1. elementary step TaF5(ads) + Si(ads) → TaF4(ads) + SiF(ads) on Si-terminated TaSi2(10-12) at a precoverage of 11.8 Si nm⁻², 1.53 nm² cell: harmonic transition-state theory on optB88-vdW//rev-vdW-DF2 (remark: the same calculation in rev-vdW-DF2 missed its lab check on clean surfaces' barriers; the surface itself rearranges; the barrier may be too low, as DFT didn't follow the whole path; DFT didn't follow the whole path; may be too fast, as any rise to the separated fragments isn't counted) log10 of the forward rate constant in s⁻¹ (200 °C, per site at unit coverages) 0.9, log10 of the forward rate constant in s⁻¹ (300 °C, per site at unit coverages) 3.0, log10 of the forward rate constant in s⁻¹ (400 °C, per site at unit coverages) 4.4